Calculated properties

formula, symmetry, case, functional, remark, result
amorphous InGaZnO₄ cooled from the melt at 3 K/ps, -, "O atom (of a hydroxyl; neighbours Ga at 1.95 Å (which has 5 O), In at 2.12 Å (6 O); H at 0.982 Å; 0.98 Å from the defect) at interstitial H (charge +1; as a hydroxyl; nearest metals Ga at 2.3 Å, Ga at 2.6 Å, In at 2.8 Å, Zn at 2.9 Å and In at 3.0 Å)", r2SCAN with half a core hole, such values missed their lab check; a learned potential made the glass; includes a lasting rearrangement of the glass, O K-edge XAS onset shift vs. the same atom in the defect-free structure 1.76 eV; centre-of-gravity shift of the O K-edge absorption spectrum with respect to the same atom in the defect-free cell 1.80 eV
H_i in a-In-Ga-Sn-O (In:Ga:Sn = 4:1:1), -, -, HSE06 (relaxed in HSE06), a learned potential made the glass; not checked against measurements, "std. dev. over sites of the lowest single-hop barrier for the proton to move to another O, charge +1 0.32 eV"
wurtzite BeO, P63mc, "interstitial Pd, in the lowest form on its migration path", DFT-PBEsol, not checked against measurements, defect relaxation volume for q = 0 22.5 Å3
"NH₂/OH/NH-terminated a-Si₂N₂O (1.7, 3.4 and 3.4 groups/nm², respectively)", -, "etch step (*N)(*O)2SiF + HF(g) → (*O)2SiF2 + *NH (HF breaking the Si-N back bond, with a neighbouring group of the surface as the proton's relay), at the Si initially bonded to F (1.59 Å), O (1.62 Å), O (1.62 Å) and N (1.70 Å), breaking its 1.70 Å bond, 1.18 nm² cell", rev-vdW-DF2//r2SCAN+rVV10, "not checked against measurements; one patch of a glass that a learned potential made; one site of one small amorphous model; the surface is metastable, as it has a lower form", pre-reaction adsorption energy (negative = favorable) -0.79 eV
α-cristobalite SiO₂(101) with a surface OCH₃ density of 4.9 nm⁻², -, "C atom (in C3H9Si; bonded to 3 H and Si; one of 3 alike) of reacted SiMe3(NMe2) (split into C3H9Si (on O) and C3H9N (with CH3 from the slab, with no bond to the surface)), adsorption density 0.61 nm⁻²", HSE06 ΔSCF on r2SCAN+rVV10 geometries, not checked against measurements; other products may be lower, C 1s binding energy shift vs. C bound to 3 H and Si in gas-phase DMATMS -0.99 eV
amorphous oxide of In and Ga in the atomic ratio 1:1, -, "O atom (bonded to 1 In and 2 Ga; 1.81 Å from the defect) at an O vacancy (charge 0; the missing O was bonded to 1 In and 2 Ga; nearest metals Ga at 1.4 Å, In at 1.9 Å, Ga at 2.2 Å, In at 3.6 Å and Ga at 3.7 Å)", LAK on r2SCAN geometries, such values missed their lab check; a learned potential made the glass, ¹⁷O QCC (C_Q) 4.53 MHz
amorphous 2:1:3 indium-gallium-zinc oxide, -, "O atom (bonded to 2 In and 2 Zn; to 1 In and 3 Zn without the defect; 2.80 Å from the defect) at interstitial H (charge -1; as H on metal; nearest metals Zn at 1.7 Å, Zn at 1.7 Å, Zn at 2.6 Å, Zn at 2.7 Å and Zn at 3.0 Å)", DFT-r2SCAN, such values missed their lab check; a learned potential made the glass; usually not the lowest form at this charge; includes a lasting rearrangement of the glass, ¹⁷O QCC (C_Q) 1.48 MHz; quadrupolar asymmetry 0.68
amorphous In-Ga oxide (In:Ga = 2:1), -, "O atom (bonded to 1 In and 2 Ga; 2.45 Å from the defect) at an O vacancy holding two H (charge 0; as two H on metals; the missing O was bonded to 2 In and 2 Ga; nearest metals In at 1.9 Å, Ga at 2.1 Å, In at 2.1 Å, Ga at 2.9 Å and Ga at 3.4 Å)", HSE06 on r2SCAN geometries, such values missed their lab check; a learned potential made the glass; includes a lasting rearrangement of the glass, ¹⁷O QCC (C_Q) 5.90 MHz
wurtzite AlN, -, "lithium–gallium complex (Li_Al–Ga_Al), charge +1, spin 3/2, about Cs symmetry, nucleus: Li with 4 N at 2.01 to 2.10 Å, part of the defect, 2.09 Å from the atom with the most spin", DFT-HSE06, -, A(⁷Li) principal value (smallest in magnitude) -2.29 MHz; ⁷Li principal hyperfine coupling constant of intermediate magnitude -2.30 MHz; ⁷Li A-tensor eigenvalue with the largest absolute value -5.52 MHz
the reaction SiH3CH3* → CH3* + SiH3* on Si-terminated PtSi(011) (axes b < a < c) precovered with 5.1 F per nm², -, 1.58 nm² cell, harmonic transition-state theory on optB88-vdW//rev-vdW-DF2, the same calculation in rev-vdW-DF2 missed its lab check on clean surfaces' barriers, "log10 of the reactive sticking probability at 300 °C, assuming no blocking by the layer -18.5"
H₃PO₄-assisted attack of water on SiF₃-OTi(OH)₃ (a cluster representing titanium silicate) that breaks the Si–O bond in aqueous solution, -, "microsolvated by 3 extra waters, 1 mol/L etchant, associative route", PBE0-D3(BJ)/SMD//B3LYP-D4, "this method missed its lab check; includes the metal's uptake of water; the metal may hold too few waters; forms with a further bridge, which can be much lower, were left out", "free energy of adduct intermediate IM3 with respect to the isolated reactants at 25 °C 18.5 kJ/mol; ΔG(separated reactants → TS4) at 25 °C (H transfer with Si–O bond breaking) 52.0 kJ/mol; G_rel of the product complex (25 °C, reference: infinitely separated reactants) 19.4 kJ/mol"
diamond cubic Si, No. 227, "platinum–gallium complex (Pt_Si–Ga_Si), charge 0, spin 1/2, about Cs symmetry, nucleus: Si with 3 Si at 2.34 to 2.36 Å and 1 Pt at 2.35 Å, 2.35 Å from the atom with the most spin", r2SCAN on HSE06 geometries, the isotropic part lacks core polarization, ²⁹Si a_iso -80.4 MHz; ²⁹Si anisotropic hyperfine parameter b (with A∥ = a + 2b) -24.2 MHz
amorphous 1:4:1 indium-gallium-zinc oxide, -, "Ga atom (bonded to 6 O at 1.92 to 2.26 Å), undefected host, quenched structure no. 8", DFT-r2SCAN, such values missed their lab check; a learned potential made the glass, ⁷¹Ga quadrupole coupling C_Q (eQV_zz/h) 20.6 MHz; quadrupolar asymmetry 0.41
HCOOH* → COOH* + H* on Ru(0001) already carrying 11.8 × 10¹⁴ F adatoms/cm², -, simulation cell of 1.02 nm² in the surface plane, rev-vdW-DF2, this method missed its lab check on clean surfaces' barriers; any barrier to entering the layer is left out, "transition-state level on the energy profile, with the gas-phase reactant as zero 0.20 eV"
"clean, dimer-reconstructed Si₀.₅Ge₀.₅(100) with buckled dimers in a p(2×2) cell", -, "etch step SF4(g) → F (on 1 Si) + SF3 (on 1 Ge) (SF4 breaking its S-F bond), periodic slab with a lateral area of 1.22 nm²", r2SCAN+rVV10, one random arrangement of the alloy, dipole change Δμ per cell along the outward surface normal (adsorbed-product state minus starting surface) -0.29 e Å
bare monoclinic-phase HfO₂ (-111) substrate, -, "F atom (bonded to Hf of the surface) of reacted TaF5 (split into F4Ta (on Hf and O) and F (on Hf)), adsorption density 0.76 nm⁻²", PBEsol ΔSCF on r2SCAN+rVV10 geometries, not checked against measurements; other products may be lower, "F 1s CLS relative to gas-phase TaF₅ (F bonded to Ta, averaged over 5 atoms) -3.86 eV"
bare Ta(110), -, "ordered monolayer of the alcohol C12H26O (R-OH → RO* + ½ H2, R = dodecyl), 5.21 molecules per nm², 2 per cell", rev-vdW-DF2, not checked against measurements, "average reaction energy per adsorbate (uncoated surface and gas as reference, negative = favourable) -3.03 eV; grafting energy per unit area from the vapour onto the ungrafted surface (negative = favourable) -15.8 eV/nm²; bare-surface work function Φ0 5.02 eV"
P-site-doped GaP (F-43m) with 7.7×10²⁰ C atoms per cm³ (3.12% of that sublattice), -, "periodic charge-neutral doping, pristine r2SCAN lattice constants, SOC not included", DFT-r2SCAN, not checked against measurements, "root-mean-square matrix element for hole scattering by dopants, multiplied by the cell volume, at wavevector transfer 0.58 Å⁻¹ and 0.27 eV from the band edge 30 eV Å³"
cubic AuAl₂, No. 225, molybdenum incorporated on the aluminum sublattice (Mo_Al), DFT-r2SCAN, -, Bader charge on Mo 0.73 e; local magnetic moment on Mo 0.86 μ_B; relaxation volume 2.4 Å3; minimum Mo-Au distance 2.63 Å; minimum Mo-Al distance 2.99 Å
orthorhombic Al₃Ni, No. 62, "randomly distributed Al vacancies, Al-site fraction 8%, overall site fraction 6.2/100", r2SCAN on PBEsol geometries, "the lattice partly rebuilt itself on relaxing; a cell changed shape, which a film might not allow; not fully relaxed", approximate percentage of the projected density of states at EF on Al atoms 31 %; approximate percentage of the projected density of states at EF on Ni atoms 69 %
SiH₃SiH₂ adsorbed on the Mo(110) surface with 2.3 preadsorbed acetylacetonate ligands per nm², -, "1.75 nm² cell, acac: acetylacetonate", optB88-vdW//rev-vdW-DF2, the same calculation in rev-vdW-DF2 missed its lab check on clean surfaces; an adsorbed state may be short-lived; the layer has a lower arrangement that the search missed; the clean surface's cell may differ in width, "E_ads − E_ads(clean surface), positive if weaker 0.37 eV"
CH₂CHCH₂(ads) on the mixed Ni–Si termination of NiSi(010) (unit cell edges b < a < c), -, -, rev-vdW-DF2, -, q_Bader(ads) -1.73 e; ΔΦ upon adsorption (1 adsorbate per 1.16 nm²) -0.50 eV; largest harmonic frequency of the adsorbed species 2953 cm-1
reactant complex of the gas-phase ligand exchange SiH2(CH3)(N(CH3)2) + AlH3 → SiH3N(CH3)2 + AlH2(CH3), -, in the singlet electronic state, PW6B95-D3(BJ)//ωB97X-D3(BJ), not checked against measurements, "enthalpy minus the summed enthalpies of the isolated reactants, all at 298 K -118.8 kJ/mol"
TiN(001)/amorphous Al₂O₃/TiN(001) with an excess of 5.2 O atoms nm⁻², -, O atom (bonded to 3 Al at 1.73 to 1.90 Å; 2.8 Å from the defect's centre; 3.5 Å into the amorphous Al2O3 from the electrode's outer plane) at interstitial O (1.7 Å into the amorphous Al2O3 from the electrode's outer plane) in a stack, r2SCAN ΔSCF, "atoms' shifts narrowly missed their lab check; one small model of the interface; the stack has a lower, rebuilt form; includes a wider rearrangement of the stack; atoms move off their sites", "EB(O 1s, with defect) − EB(O 1s, same atom without defect) 0.04 eV"
In2O3 (Ia-3) with Si on 1.56% of the In sites (4.8×10²⁰ cm⁻³), -, "periodic array of neutral dopants, site beside 6 O, at the undoped r2SCAN lattice, site symmetry -3, no spin-orbit coupling", LAK on r2SCAN geometries, "not checked against measurements; another form is close in energy, and other methods may prefer it", Fermi level position with respect to the conduction band edge (EF − Ec) 0.814 eV
Zn substituting for S in free-standing monolayer 2H-MoS₂, -, -, r2SCAN+rVV10, -, favored charge state with the Fermi energy at the gap centre 0.00 e
W on Hf's site near the interface of monoclinic HfO2(001) on amorphous SiO2, -, "1.1 Å into the monoclinic HfO2 from interface 2, at a site bonded to 7 O, Fermi level at the VBM of monoclinic HfO2, against bcc W and hcp Hf", DFT-HSE06, one site in one model; a hybrid's energy for a metal is a doubtful reference; not checked against measurements, E_f (q = +2) -0.52 eV; E_f (q = +1) 2.58 eV; E_f (q = 0) 6.33 eV; E_f (q = -1) 11.46 eV
the gas-phase abstraction IrCl(CO)3 + SiCl3 → Ir(CO)3 + SiCl4, -, -, PW6B95-D3(BJ)//ωB97X-D3(BJ), the same calculation in ωB97M-V missed its lab check on activation energies; strong spin-orbit coupling is left out, enthalpy barrier at 298 K with respect to the free reactants on the doublet potential energy surface -55.8 kJ/mol
(CH₃)₃CNH₂(ads) on CH₂CHCH₂-precovered Ir(111) with a CH₂CHCH₂ areal density of 2.9 × 10^14 cm⁻², -, simulation cell of 1.03 nm² in the surface plane, optB88-vdW//rev-vdW-DF2, the same calculation in rev-vdW-DF2 missed its lab check on clean surfaces, "adsorption energy, with more negative values meaning stronger binding -1.14 eV; E_ads − E_ads(clean surface), positive if weaker 0.48 eV"
amorphous MgAl2O4, -, "reaction Al-O + HF → Al-F + H-O of one molecule with one Al-O bond, at one 1.75 Å bond picked for a low product, with the attacked Al bonded to 4 O, and the leaving O to 2 Al and 1 Mg at angles of 96° and 132° to the bond, before the molecule comes", r2SCAN+rVV10, a learned potential made the glass, attacked-Al Bader charge 2.47 e; partial charge (Bader) on the leaving O -1.66 e
amorphous oxide of In and Zn in the atomic ratio 5:1, -, "O atom (bonded to 3 In and 1 Zn; 3.75 Å from the defect) at an O vacancy holding one H (charge +1; as H on metal; the missing O was bonded to 3 In and 1 Zn; nearest metals In at 2.1 Å, In at 2.2 Å, In at 2.6 Å, Zn at 3.3 Å and In at 3.4 Å)", HSE06 on r2SCAN geometries, such values missed their lab check; a learned potential made the glass, ¹⁷O QCC (C_Q) 2.67 MHz
trigonal Ta₂N, No. 164, "unsupported (0001) film with a thickness of 1.47 nm, made, 9-atomic-layer slab, both surfaces Ta-terminated, unrelaxed spacing of 1.26 Å to the subsurface N layer, T = 300 K, transport along [11-20]", RPBE on rescaled r2SCAN geometries, not checked against measurements, ballistic electrical conductance per unit width with a rigid -0.2 eV shift of the Fermi level 10.8 G₀/nm; ballistic electrical conductance per unit width with a rigid -0.1 eV shift of the Fermi level 9.62 G₀/nm; ballistic electrical conductance per unit width with a rigid +0.1 eV shift of the Fermi level 9.12 G₀/nm; ballistic electrical conductance per unit width with a rigid +0.2 eV shift of the Fermi level 10.8 G₀/nm